According to transition-state theory on ωB97M-V//r2SCAN+rVV10, the reaction O-[C5H13O2Si]* + Hf(OtBu)4 → O-Hf(OtBu)3* + [C5H13O2Si]OtBu (Hf(OtBu)4 = tetrakis(tert-butoxo)hafnium) at a full inhibitor layer of trimethoxy(propyl)silane (bound by Si(nPr)(OMe)3 + H* → SiC5H13O2* + CH4O; 2.8 per nm²), less one molecule per cell, on amorphous SiO2 with 4.1 OH per nm² (1.45 nm² cell, gas at 10 Pa) (remark: not checked against measurements; an unconfirmed saddle; crowded by its periodic images; one patch of a glass that a learned potential made; the slab has a lower form; with estimated vibrations) has a log10 of the rate constant of the reaction from the adsorbed state in s⁻¹ (250 °C) of -11.6.
At the transition-state theory on optB88-vdW//r2SCAN+rVV10 level, the reaction N-H* + Hf(MeCp)2Me(OMe) → N-Hf(MeCp)2Me* + MeOH (Hf(MeCp)2Me(OMe) = methoxo(methyl)bis(methylcyclopentadienyl)hafnium) at a full inhibitor layer of acetylacetone (enol) (bound by Hacac + NH2* → C5H7O2* + NH3; 3.4 per nm²) on amorphous Si3N4, surface groups: 4.3 NH2/nm² + 4.3 NH/nm² (10 Pa gas pressure, 1.16 nm² cell) (remark: not checked against measurements; from a constrained structure, not a true saddle; its edge-sharing tetrahedra may be unusually reactive; one patch of a glass that a learned potential made; the slab has a lower form; with estimated vibrations) shows a log10 of the rate constant of the reaction from the adsorbed state in s⁻¹ (250 °C) of -71.8.